{"compound": "gas-phase reaction SiH3Br → SiH2 + HBr", "method": "rev-vdW-DF2//ωB97M-V", "remark": "the same calculation in ωB97M-V missed its lab check on main-group barriers; the saddle lies below the separated products", "activation enthalpy ΔH‡ at 298 K, one step [kJ mol⁻¹]": 260.5}
{"compound": "the gas-phase reaction SiCl3(CH2CH2CH3) + Si(CH3)(OSiH3)3 → SiCl2(CH3)(CH2CH2CH3) + SiCl(OSiH3)3", "system": "second reactant: a molecular model of a methyl; surface modeled: a low-k organosilicate", "method": "PBE0-D3(BJ)//ωB97X-D3(BJ)", "remark": "not checked against measurements", "enthalpy barrier at 298 K with respect to the free reactants on the singlet potential energy surface [kJ mol⁻¹]": 256.4}
{"compound": "gas-phase abstraction Ru(C2H5)Cp(CO)2 + H → Ru(CH3CH)Cp(CO)2 + H2", "method": "PBE0-D3(BJ)//ωB97X-D3(BJ)", "remark": "the same calculation in ωB97M-V missed its lab check on activation energies", "Δ‡H at 298 K (doublet PES, referenced to separated reactants) [kJ mol⁻¹]": 1.1}
{"compound": "gas-phase reaction V(OiPr)4 → V(OH)(OiPr)3 + propene", "method": "r2SCAN-D4//PBE0-D3(BJ)", "remark": "not checked against measurements", "ΔH‡_298K for a single step [kJ mol⁻¹]": 220.3}
{"compound": "H + MoO2Cl2 → HCl + MoO2Cl (abstraction, gas phase)", "method": "PBE0-D3(BJ)//ωB97X-D3(BJ)", "remark": "the same calculation in ωB97M-V missed its lab check on activation energies; a lower saddle may exist", "Δ‡H at 298 K (doublet PES, referenced to separated reactants) [kJ mol⁻¹]": 5.3}
{"compound": "gas-phase reaction Al(CH3)Br2 → AlBr + CH3Br", "method": "CCSD(T)//PBE0-D3(BJ)", "remark": "the same calculation in ωB97M-V missed its lab check on main-group barriers", "activation enthalpy ΔH‡ at 298 K, one step [kJ mol⁻¹]": 416.2}
{"compound": "gas-phase reaction BCl2(NEt2) → BHCl2 + EtN=CHMe", "method": "CCSD(T)//PBE0-D3(BJ)", "remark": "not checked against measurements", "ΔH‡_298K for a single step [kJ mol⁻¹]": 250.3}
{"compound": "exchange reaction WCl5(g) + SiH(CH3)3(g) → WHCl4(g) + SiCl(CH3)3(g)", "method": "PBE0-D3(BJ)//ωB97X-D3(BJ)", "remark": "not checked against measurements; strong spin-orbit coupling is left out", "Δ‡H at 298 K (doublet PES, referenced to separated reactants) [kJ mol⁻¹]": 16.6}
{"compound": "homogeneous gas-phase silylation step SiHCl3 + Si2H6 → SiH3SiHCl2 + SiH3Cl", "method": "PW6B95-D3(BJ)//ωB97X-D3(BJ)", "remark": "not checked against measurements", "enthalpy barrier at 298 K with respect to the free reactants on the singlet potential energy surface [kJ mol⁻¹]": 220.8}
{"compound": "gas-phase reaction Si(OMe)3(OiPr) → Si(OH)(OMe)3 + propene", "method": "PBE0-D3(BJ)", "remark": "not checked against measurements", "ΔH‡_298K for a single step [kJ mol⁻¹]": 241.5, "entropy of activation at 298 K and 1 bar (one step) [J/(mol K)]": 4}
{"compound": "gas-phase reaction Al(N(CH3)2)2Br → AlH(N(CH3)2)Br + CH3NCH2", "method": "PBE0-D3(BJ)", "remark": "the same calculation in ωB97M-V missed its lab check on main-group barriers; the saddle lies below the separated products", "activation enthalpy ΔH‡ at 298 K, one step [kJ mol⁻¹]": 168.6, "activation entropy at 298 K and 1 bar (one step) [J/(mol K)]": 11}
{"compound": "gas-phase reaction CH3CH2SH + cyclo[NHSiH2NHSiH2] → CH3CH2SSiH2NHSiH2NH2", "system": "second reactant: a molecular model of a silazane ring of two Si; surface modeled: silicon nitride", "method": "PW6B95-D3(BJ)//ωB97X-D3(BJ)", "remark": "not checked against measurements; a structure keeps a stray imaginary mode", "enthalpy barrier at 298 K with respect to the free reactants on the singlet potential energy surface [kJ mol⁻¹]": 84.7}
{"compound": "the gas-phase insertion SiHCl3 + SiCl2 → SiHCl2SiCl3", "method": "PW6B95-D3(BJ)//ωB97X-D3(BJ)", "remark": "the same calculation in ωB97M-V missed its lab check on activation energies", "enthalpy barrier at 298 K with respect to the free reactants on the singlet potential energy surface [kJ mol⁻¹]": 38.8}
{"compound": "gas-phase reaction SiH3(NsBu2) → SiH(NsBu2) + H2", "method": "r2SCAN-D4//PBE0-D3(BJ)", "remark": "the same calculation in ωB97M-V missed its lab check", "ΔH‡_298K for a single step [kJ mol⁻¹]": 229.9}
{"compound": "gas-phase reaction Ru(dmpd)2 → Ru(CH3C(CH2)CHC(CH2)CH2) + Hdmpd", "system": "Hdmpd: 2,4-dimethyl-1,3-pentadiene, dmpd: 2,4-dimethylpentadienyl", "method": "r2SCAN+rVV10//PBE0-D3(BJ)", "remark": "the same calculation in ωB97M-V missed its lab check on main-group barriers; the saddle lies below the separated products", "activation enthalpy ΔH‡ at 298 K, one step [kJ mol⁻¹]": 238.8}
{"compound": "the gas-phase reaction GaH3 + H2S → GaH2(SH) + H2", "method": "r2SCAN-D4//PBE0-D3(BJ)", "remark": "not checked against measurements; the barrier from the reactants' complex may be much higher", "ΔH‡ (298 K), one step, relative to separated reactants [kJ mol⁻¹]": 5.3}
{"compound": "gas-phase reaction GeMe3(NEt2) → GeHMe3 + EtN=CHMe", "method": "r2SCAN-D4//PBE0-D3(BJ)", "remark": "not checked against measurements", "ΔH‡_298K for a single step [kJ mol⁻¹]": 291.1}
{"compound": "gas-phase ligand exchange SiH3N(CH3)2 + Al(N(CH3)2)3 → SiH2(N(CH3)2)2 + AlH(N(CH3)2)2", "method": "PW6B95-D3(BJ)//ωB97X-D3(BJ)", "remark": "not checked against measurements; the saddle lies below the separated products; a lower saddle may exist", "enthalpy barrier at 298 K with respect to the free reactants on the singlet potential energy surface [kJ mol⁻¹]": -14.4}
{"compound": "gas-phase reaction Hf(CH3O)3Cp + Si(OH)(CH3)(OSiH3)2 → Hf(OSi(CH3)(OSiH3)2)(CH3O)2Cp + CH3OH", "system": "second reactant: a molecular model of a silanol beside a methyl; surface modeled: a low-k organosilicate", "method": "r2SCAN-D4//ωB97X-D3(BJ)", "remark": "not checked against measurements; the saddle lies below the separated products", "enthalpy barrier at 298 K with respect to the free reactants on the singlet potential energy surface [kJ mol⁻¹]": -52.9}
{"compound": "homogeneous gas-phase protolytic reaction between SiH2Cl2 and HN(CH3)2 producing SiHCl2N(CH3)2 and H2", "method": "PBE0-D3(BJ)//ωB97X-D3(BJ)", "remark": "the same calculation in ωB97M-V missed its lab check on activation energies", "enthalpy barrier at 298 K with respect to the free reactants on the singlet potential energy surface [kJ mol⁻¹]": 98.9}
{"compound": "the gas-phase reaction CH3C(O)OH + Si(CH3)(OSiH3)3 → CH4 + Si(OSiH3)3(OC(O)(CH3))", "system": "second reactant: a molecular model of a methyl; surface modeled: a low-k organosilicate", "method": "PBE0-D3(BJ)//ωB97X-D3(BJ)", "remark": "not checked against measurements", "enthalpy barrier at 298 K with respect to the free reactants on the singlet potential energy surface [kJ mol⁻¹]": 133.8}
{"compound": "gas-phase reaction Pt(acac)2 → Pt(acac)(CH3) + CH3C(O)CHCO", "system": "acac: acetylacetonate", "method": "CCSD(T)//PBE0-D3(BJ)", "remark": "the same calculation in ωB97M-V missed its lab check on main-group barriers; the saddle lies below the separated products; a bond opens before this saddle, over an unknown barrier", "activation enthalpy ΔH‡ at 298 K, one step [kJ mol⁻¹]": 186.3}
{"compound": "homogeneous gas-phase protolytic reaction between AlH(CH3)2 and N2H4 producing AlH(NH2NH)(CH3) and CH4", "method": "PBE0-D3(BJ)//ωB97X-D3(BJ)", "remark": "the same calculation in ωB97M-V missed its lab check on activation energies", "enthalpy barrier at 298 K with respect to the free reactants on the singlet potential energy surface [kJ mol⁻¹]": 2.3}
{"compound": "the gas-phase reaction Sn(OEt)4 + HF → SnF(OEt)3 + EtOH", "method": "CCSD(T)//PBE0-D3(BJ)", "remark": "not checked against measurements; the saddle lies below the separated products; the reactants first form a complex; the barrier from the reactants' complex may be much higher", "ΔH‡ (298 K), one step, relative to separated reactants [kJ mol⁻¹]": -27.5}